Q: What does MS1 give for AlGa3In2Sb6 (P3m1)?
A: The enthalpy of formation is -0.12 eV atom⁻¹.

Q: What does SCAN+rVV10 give for BiCsFr2H2F4 (I4/mmm)?
A: The harmonic mean of the directional hole effective masses is 0.604 mₑ.

Task: estimate the r2SCAN+D3(BJ) result for W2ReS5Te (Cm).
Answer: density 7.970 g cm⁻³, ⟨dNN⟩ 2.422 Å, cell parameter a 15.81 Å, cell length b 3.272 Å, c-axis length 7.473 Å and angle β between the conventional lattice vectors a and c 114.8 °

Q: What does r2SCAN+D3(BJ) give for carbon dioxide (CO2) (R-3c) (at 3 GPa) (remark: doubtful)?
A: The relative volume change is -15.96 %.

Q: What does SevenNet-l3i5 (machine-learned potential) give for Ba2Ag2S2Se (C2/m) (-1.5% biaxial strain in the (001) plane)?
A: The lowest zone-centre optic mode frequency (negative when imaginary) is 47.80 cm-1.

Task: estimate the SOGGA result for ZrSnCl6 (R-3) (uniaxial [0001] strain of -0.8%).
Answer: lowest zone-centre optic mode frequency (negative when imaginary) 51.00 cm-1

Task: estimate the LDA result for Bi3InS6 (R3m) (+3% biaxial strain in the (0001) plane).
Answer: E_strained − E_unstrained 13.31 meV atom⁻¹ and average in-plane stress (tensile positive) 2.934 GPa

Q: What does PBEsol give for Mo6Ta2TiZr (Amm2) (-0.5% (001) biaxial strain)?
A: The density of electronic states g(E) within roughly 0.2 eV on either side of the Fermi level is 0.829 states/eV per atom, the E_strained − E_unstrained is 0.756 meV atom⁻¹ and the average in-plane stress (tensile positive) is -1.619 GPa.